DFT results

compound & symmetry & functional & quadrupole coupling size (Ca) [MHz] & highest NQR line (Ca) [MHz] & field gradient Vzz (Br) [×10²¹ V/m²] & field gradient's asymmetry (Br) & quadrupole coupling size (Br) [MHz] & highest NQR line (Br) [MHz] \\
\hline
rubidium calcium plutonium bromide (RbCaPuBr6) & P-31c, no. 163 & r2SCAN+U & 0.120 & 0.024 & -7.97 & 0.75 & 59.5 & 32.4 \\